Calculated properties

Formula & Space group & Method & Result \\
\hline
Li3Ga2 & R-3m & DFT (r2SCAN) & electrons per atom (filled shells, Ga 4s) 1.2; band centre from the Fermi level (filled shells, Ga 4s) -6.50 eV; electrons per atom (filled shells, Ga 4p) 2.7; band centre from the Fermi level (filled shells, Ga 4p) -2.54 eV \\
CaYCuTeS₂ & Cmcm, No. 63 & r²SCAN+SOC & valence spin splitting 0.00 meV; valence spin splitting coefficient α 0.00 eV Å; conduction spin splitting 0.00 meV; conduction spin splitting coefficient α 0.00 eV Å \\